First-principles data

In₂ZnHf (#12) | WC | D(E) averaged from about 0.4 eV below to about 0.4 eV above EF: 0.337 states/eV per atom
Sn₄Ni₂Pd (#166) | TASK | D(E) averaged from about 0.2 eV below to about 0.2 eV above EF: 0.310 states/eV per atom
ZrNi2 (Fd-3m) | LDA | D(E) averaged from about 0.2 eV below to about 0.2 eV above EF: 1.062 states/eV per atom
rock-salt CsBr (Fm-3m) | PBEsol | G_VRH: 5.74 GPa | E_VRH: 14.96 GPa | single-crystal elastic constant C11: 30.06 GPa | single-crystal elastic constant C12: 3.90 GPa | single-crystal elastic constant C44: 3.07 GPa | Γ-point frequency of the computational cell's topmost phonon branch: 75.64 cm^-1 [experiment: CsBr (Pm-3m): shear modulus = 9 GPa (polycrystal, 260 K, Hill average computed from single-crystal elastic constants), Young's modulus = 22 GPa]
ZnPb₂I₆ (#162) | rev-vdW-DF2 | formation energy per atom: -0.93 eV per atom
GaInAg₂TeSe₃ (#1) | PBEsol | V/N: 27.1 A^3/atom
CuAu-ordered copper indium sulfide (#115), +3% biaxial strain parallel to (110) | BEEF-vdW | energy relative to the unstrained structure: 7.259 meV atom⁻¹ | average in-plane stress (σxx + σyy)/2 (tensile > 0): 1.752 GPa
SrCaF₂ (#166) | HSE06 | V/N: 22.8 A^3/atom
Al₄SeS₃H₄ (#1) | rVV10 (remark: doubtful) | direction-averaged hole mass mh (harmonic mean): 2.254 m_e
Mg3NBi (Pm-3m), at 10 GPa | PBEsol | frequency of the lowest Γ-point optical mode (negative values denote imaginary frequencies): 168.0 cm^-1 | average lattice thermal conductivity at 300 K: 10.23 W/mK | orientation-averaged phonon thermal conductivity at 300 K for isotopically pure material: 10.56 W/mK
CdHgZn2Te4 (I-4) | r2SCAN | V/N: 31.7 A^3/atom
Ir2FeNi (I-4m2) | PBEsol | longitudinal acoustic velocity (polycrystalline average): 5.264 km/s | S-wave velocity of the polycrystalline material: 2.897 km/s | ΘD (elastic): 415.0 K